Calculated properties

TASK predicts that V_O with added N near the a-SiO2/a-InGaZnO4 interface (at a depth of 1.3 Å in amorphous InGaZnO4 from interface 1) (remark: one site in one model; shallow levels aren't counted; the passivant doesn't stay bonded at the defect; includes a wider rearrangement of the stack; a more oxidized form may be more stable) has a q(EF = E_VBM), a-InGaZnO4 of 5 e.
HSE gives V_O with added N near the a-Al2O3/a-InGaZnO4 interface (at a depth of 2.4 Å in amorphous InGaZnO4 from interface 1) (remark: one site in one model; shallow levels aren't counted; includes a wider rearrangement of the stack; a more oxidized form may be more stable) a q(EF = E_VBM), a-InGaZnO4 of 5 e.